| formula | system | functional | remark | result |
|---|---|---|---|---|
| amorphous SiO_x (x = 1.75) in a supercell of composition Si40O70 | reaction Si-Si + H2O → Si-OH + H-Si of one molecule with one Si-Si bond, lowest among the bonds of this kind examined | r²SCAN on r²SCAN+rVV10 geometries | barely checked against measurements; the glass is a bond-switching model; probably about 0.2 eV too low, to judge by coupled cluster on molecules | energy of the activated complex relative to the free gas and the bare glass 1.72 eV |
| hydroxylated (-111) surface of monoclinic ZrO2, with 4.5 bridging OH groups per nm² | reaction Ru(tmm)(CO)3 → Ru(tmm)(CO)2* + CO (Ru(tmm)(CO)3 = tricarbonyl(trimethylenemethane)ruthenium) at a full inhibitor layer of butanethiol (bound by BuSH + OH* → C4H9S* + H2O; 3.0 per nm²), less one molecule per cell,, cell footprint 1.33 nm² | optB88-vdW//r²SCAN+rVV10 | not checked against measurements; from a constrained structure, not a true saddle; the constraint may raise the top | apparent barrier (transition state vs. separated reactants) 0.89 eV; reaction barrier from the adsorbed state 2.02 eV; ΔE‡ shift of the TS level by the inhibitor (inhibited − uninhibited, best site on each) 0.25 eV |
| methylated amorphous SiO2 with 2.8 × 10¹⁴ Si-CH3/cm² and 1.4 × 10¹⁴ OH/cm² (SiOCH model) | reaction O-H* + Ru(EtCp)2 → O-Ru(EtCp)* + EtCpH (Ru(EtCp)2 = bis(ethylcyclopentadienyl)ruthenium) at a full inhibitor layer of (dimethylamino)dimethyl(3,3,3-trifluoropropyl)silane (bound by SiMe2(C2H4CF3)(NMe2) + H* → SiC5H10F3* + C2H7N; 0.7 per nm²), cell footprint 1.45 nm² | r²SCAN+rVV10 | not checked against measurements; an unconfirmed saddle; includes a rearrangement of the surface; one patch of a glass that a learned potential made; the slab may have a lower form | apparent barrier (transition state vs. separated reactants) 1.86 eV; reaction barrier from the adsorbed state 2.58 eV; ΔE‡ shift of the TS level by the inhibitor (inhibited − uninhibited, best site on each) 0.68 eV |
| Na2Si2O5 in the amorphous state | reaction Na-O + H2O → Na-OH + H-O of one molecule with one Na-O bond, lowest among the bonds of this kind examined | rev-vdW-DF2 on r²SCAN+rVV10 geometries | barely checked against measurements; a learned potential made the glass; probably about 0.2 eV too low, to judge by coupled cluster on molecules; the search is unsure in glasses with a metal; not counting bonds whose product is barely a minimum; includes a lasting rearrangement of the glass | energy of the activated complex relative to the free gas and the bare glass -0.54 eV |
| native oxide of molybdenum, modeled as amorphous MoO3 with 4.1 OH per nm² | reaction O-H* + Hf(NMe2)4 → O-Hf(NMe2)3* + HNMe2 (Hf(NMe2)4 = tetrakis(dimethylamido)hafnium) at a full inhibitor layer of acetic acid (bound by AcOH + OH* → C2H3O2* + H2O; 4.1 per nm²), less one molecule per cell,, cell footprint 1.46 nm² | optB88-vdW//r²SCAN+rVV10 | not checked against measurements; a structure isn't fully relaxed; from a constrained structure, not a true saddle; one patch of a glass that a learned potential made; the reference layer relaxed to a lower form; the true top may be higher | apparent barrier (transition state vs. separated reactants) -1.65 eV |
| bare (110) face of tungsten | reaction HfCp(NMe2)3 → C11H22HfN3* + H* (by C-H scission; HfCp(NMe2)3 = (cyclopentadienyl)tris(dimethylamido)hafnium) at a full inhibitor layer of butyl(dimethylamino)dimethylsilane (bound by SiMe2(nBu)(NMe2) → SiC8H20N* + ½ H2; 2.0 per nm²), cell footprint 1.48 nm² | rev-vdW-DF2//r²SCAN+rVV10 | not checked against measurements | apparent barrier (transition state vs. separated reactants) 0.86 eV; reaction barrier from the adsorbed state 1.70 eV; ΔE‡ shift of the TS level by the inhibitor (inhibited − uninhibited, best site on each) 3.53 eV |
| bare TiN(100) surface | reaction [C4H9S]* + Ru(PhEt)(Et-chd) → [C4H9S]Ru(PhEt)* + Et-chd (Ru(PhEt)(Et-chd) = (1-ethyl-1,4-cyclohexadiene)(ethylbenzene)ruthenium) at a full inhibitor layer of butanethiol (bound by BuSH → C4H9S* + ½ H2; 5.6 per nm²), cell footprint 1.78 nm² | r²SCAN+rVV10 | not checked against measurements; from a constrained structure, not a true saddle; its electronic state is in doubt; the reference layer relaxed to a lower form | apparent barrier (transition state vs. separated reactants) 5.94 eV; reaction barrier from the adsorbed state 6.46 eV |
| bare (111) face of copper | reaction AlMe3 → AlMe2* + Me* (AlMe3 = trimethylaluminium) at a full inhibitor layer of acetic acid (bound by AcOH → C2H3O2* + ½ H2; 6.7 per nm²), less one molecule per cell,, cell footprint 1.48 nm² | optB88-vdW//r²SCAN+rVV10 | not checked against measurements; from a constrained structure, not a true saddle; the inhibitors move aside, over an unknown barrier; the true top may be higher | apparent barrier (transition state vs. separated reactants) -0.19 eV; reaction barrier from the adsorbed state 0.83 eV; ΔE‡ shift of the TS level by the inhibitor (inhibited − uninhibited, best site on each) 0.36 eV |
| bare Ru(0001) | reaction HfI4 → HfI3* + I* at a full inhibitor layer of 3-hexyne (bound by hexyne → C6H9* + ½ H2; 3.2 per nm²), less one molecule per cell,, 1.57 nm² cell | r²SCAN+rVV10 | not checked against measurements; from a constrained structure, not a true saddle; the inhibitors move aside, over an unknown barrier; the top may be a constrained point on the way into the layer | apparent barrier (transition state vs. separated reactants) -0.23 eV; ΔE‡ shift of the TS level by the inhibitor (inhibited − uninhibited, best site on each) 5.35 eV |
| amorphous Si3N4 surface with 4.3 NH2 nm⁻² and 4.3 NH nm⁻² | reaction [C3H4F3S]* + MoCl5 → Cl* + [C3H4F3S]MoCl4 at a full inhibitor layer of CF3C2H4SH (bound by CF3C2H4SH + NH2* → C3H4SF3* + NH3; 3.4 per nm²), cell footprint 1.16 nm² | rev-vdW-DF2//r²SCAN+rVV10 | not checked against measurements; an unconfirmed saddle; its edge-sharing tetrahedra may be unusually reactive; one patch of a glass that a learned potential made; the slab has a lower form | apparent barrier (transition state vs. separated reactants) 0.81 eV; reaction barrier from the adsorbed state 1.33 eV |
| hydrogenated amorphous silicon carbonitride (a-SiCN:H, 39 at.% H, Si36N22C28H54 cell) | reaction Si-N + CH3OH → Si-OCH3 + H-N of one molecule with one Si-N bond, one 1.75 Å bond picked for low TS energy and forming Si–N–Si angles of 113° and 122°, with 1 H and 3 N on the attacked Si and 3 Si on the leaving N | r²SCAN+rVV10 | barely checked against measurements; the glass is a bond-switching model; probably about 0.2 eV too low, to judge by coupled cluster on molecules; the highest of 2 saddles | energy of the activated complex relative to the free gas and the bare glass 0.36 eV; activation energy Ea from the lowest-energy pre-reaction state at the bond 0.95 eV |
| hydrogenated amorphous silicon carbonitride (a-SiCN:H, 21 at.% H, Si46N32C26H28 cell) | reaction Si-N + NH3 → Si-NH2 + H-N of one molecule with one Si-N bond, at a representative 1.73 Å Si–N bond, attacked Si coordinated by 1 H, 2 N and 1 C, leaving N by 3 Si at 123° and 126° to the bond | rev-vdW-DF2 on r²SCAN+rVV10 geometries | barely checked against measurements; the glass is a bond-switching model; this glass's gap and easiest reactions may be those of defects; probably about 0.2 eV too low, to judge by coupled cluster on molecules; the attacked bond doesn't fully break | energy of the activated complex relative to the free gas and the bare glass 2.87 eV |
| Cu2O(100) surface bearing 5.6 bridging OH groups per nm², representing the native oxide of copper | reaction TiCl4 → TiCl3* + Cl* (with one of the surface's OH pulled off it and onto the Ti, so that the unit has no bond to the surface), cell footprint 1.43 nm² | optB88-vdW//r²SCAN+rVV10 | r2SCAN+rVV10 missed its lab check on barriers | apparent barrier (transition state vs. separated reactants) -1.05 eV |
| amorphous HfO2 with 6.7 OH per nm² | reaction O-[C3H9Si]* + Hf(MeCp)2Me(OMe) → O-Hf(MeCp)2(OMe)* + [C3H9Si]Me (Hf(MeCp)2Me(OMe) = methoxo(methyl)bis(methylcyclopentadienyl)hafnium) at a full inhibitor layer of (dimethylamino)trimethylsilane (bound by SiMe3(NMe2) + H* → SiC3H9* + C2H7N; 2.5 per nm²), less one molecule per cell,, 1.19 nm² cell | HSE06-D3(BJ)//r²SCAN+rVV10 | not checked against measurements; an unconfirmed saddle; one patch of a glass that a learned potential made | apparent barrier (transition state vs. separated reactants) 1.81 eV; reaction barrier from the adsorbed state 3.19 eV |
| clean TiSi2(001) with the C54 structure | reaction [CH3O]* + Ru(tmm)(CO)3 → [CH3O]Ru(tmm)(CO)2* + CO (Ru(tmm)(CO)3 = tricarbonyl(trimethylenemethane)ruthenium) at a full inhibitor layer of trimethoxy(propyl)silane (bound by Si(nPr)(OMe)3 → SiC5H13O2* + CH3O*; 1.3 per nm²), cell footprint 1.57 nm² | r²SCAN+rVV10 | not checked against measurements; a higher saddle may lie on the way; a spectator ligand has slipped on or left its metal; an unconfirmed saddle; the slab has a lower form | apparent barrier (transition state vs. separated reactants) 0.33 eV; reaction barrier from the adsorbed state 1.07 eV |
| organosilicate glass (SiCOH) with CH3/Si = 1 (Si22C22O33H66 model) | reaction Si-O + HF → Si-F + H-O of one molecule with one Si-O bond, at one 1.63 Å bond in a bridge with Si–O–Si angle 135°, chosen for an energetically low product, nearest neighbours 3 O and 1 C for the attacked Si and 2 Si for the leaving O | r²SCAN+rVV10 | barely checked against measurements; the glass is a bond-switching model; probably about 0.2 eV too low, to judge by coupled cluster on molecules | energy of the activated complex relative to the free gas and the bare glass 0.65 eV; activation energy Ea from the lowest-energy pre-reaction state at the bond 0.92 eV |
| amorphous Al2O3 with 7.2 OH/nm² | reaction [C2H5S]* + MoCl5 → Cl* + [C2H5S]MoCl4 at a full inhibitor layer of ethanethiol (bound by EtSH + OH* → C2H5S* + H2O; 4.5 per nm²), cell footprint 1.11 nm² | rev-vdW-DF2//r²SCAN+rVV10 | not checked against measurements; from a constrained structure, not a true saddle; one patch of a glass that a learned potential made; the slab has a lower form | apparent barrier (transition state vs. separated reactants) -0.70 eV; reaction barrier from the adsorbed state 0.35 eV |
| bare (110) face of molybdenum | reaction MoOF4 → MoOF3* + F* at a full inhibitor layer of butanethiol (bound by BuSH → C4H9S* + ½ H2; 5.9 per nm²), less one molecule per cell,, cell footprint 1.54 nm² | rev-vdW-DF2//r²SCAN+rVV10 | not checked against measurements; the inhibitors move aside, over an unknown barrier; the top may be a constrained point on the way into the layer | apparent barrier (transition state vs. separated reactants) -0.76 eV |
| amorphous SiOCN (hydrogen content 11 at.%, cell composition Si40O40N18C10H14) | reaction Si-N + H2 → Si-H + H-N of one molecule with one Si-N bond, for cleavage of one 1.73 Å bond selected for low transition-state energy, the Si under attack bound to 2 O, 1 N and 1 C, the leaving N to 3 Si at 107° and 135° from the bond | rev-vdW-DF2 on r²SCAN+rVV10 geometries | barely checked against measurements; the glass is a bond-switching model; probably about 0.2 eV too low, to judge by coupled cluster on molecules; the highest of 2 saddles; the attacked bond doesn't fully break | energy of the activated complex relative to the free gas and the bare glass 1.98 eV; activation energy Ea from the lowest-energy pre-reaction state at the bond 2.13 eV |
| amorphous SiBCN (hydrogen content 8 at.%, cell composition Si28B24N54C8H10) | reaction Si-N + NH3 → Si-NH2 + H-N of one molecule with one Si-N bond, 3-bond average, typical sites | r²SCAN on r²SCAN+rVV10 geometries | barely checked against measurements; the glass is a bond-switching model; this glass's gap and easiest reactions may be those of defects; probably about 0.2 eV too low, to judge by coupled cluster on molecules; many such bonds gave no path; at some sites the attacked bond doesn't fully break | energy of the activated complex relative to the free gas and the bare glass 3.80 eV; activation energy Ea from the lowest-energy pre-reaction state at the bond 2.70 eV |
| organosilicate glass (SiCOH) with 25% of the bridging O atoms replaced by CH2 (Si32C16O48H32 supercell) | reaction Si-O + NH3 → Si-NH2 + H-O of one molecule with one Si-O bond, one typical bond, r = 1.64 Å, θ(Si–O–Si) = 131°, nearest neighbors of attacked Si: 2 O and 2 C, of leaving O: 2 Si | rev-vdW-DF2 on r²SCAN+rVV10 geometries | barely checked against measurements; the glass is a bond-switching model; probably about 0.2 eV too low, to judge by coupled cluster on molecules | energy of the activated complex relative to the free gas and the bare glass 1.95 eV; activation energy Ea from the lowest-energy pre-reaction state at the bond 2.16 eV |
| amorphous InGaZnO4 with 6.9 OH/nm² | reaction [C4H9S]* + Ru(tmm)(CO)3 → [C4H9S]Ru(tmm)(CO)2* + CO (Ru(tmm)(CO)3 = tricarbonyl(trimethylenemethane)ruthenium) at a full inhibitor layer of butanethiol (bound by BuSH + OH* → C4H9S* + H2O; 5.2 per nm²), less one molecule per cell,, cell footprint 1.16 nm² | optB88-vdW//r²SCAN+rVV10 | not checked against measurements; an unconfirmed saddle; one patch of a glass that a learned potential made; the slab has a lower form | apparent barrier (transition state vs. separated reactants) 1.48 eV; reaction barrier from the adsorbed state 2.13 eV |
| amorphous Ta2O5 with 4.7 OH/nm² | reaction O-[C5H13O2Si]* + MoO2Cl2 → O-MoOCl2(O[C5H13O2Si])* at a full inhibitor layer of trimethoxy(propyl)silane (bound by Si(nPr)(OMe)3 + H* → SiC5H13O2* + CH4O; 1.6 per nm²), cell footprint 1.27 nm² | ωB97M-V//r²SCAN+rVV10 | not checked against measurements; one patch of a glass that a learned potential made; the slab has a lower form | apparent barrier (transition state vs. separated reactants) 0.63 eV; reaction barrier from the adsorbed state 1.57 eV; ΔEr for forming the adsorbed products from the non-interacting reactants -0.62 eV |
| Si2N2O in the amorphous state | reaction Si-N + HF → Si-F + H-N of one molecule with one Si-N bond, 3-bond average, typical sites | r²SCAN+rVV10 | barely checked against measurements; a learned potential made the glass; probably about 0.2 eV too low, to judge by coupled cluster on molecules; many such bonds gave no path; at some sites the attacked bond doesn't fully break | energy of the activated complex relative to the free gas and the bare glass 1.39 eV; activation energy Ea from the lowest-energy pre-reaction state at the bond 1.87 eV |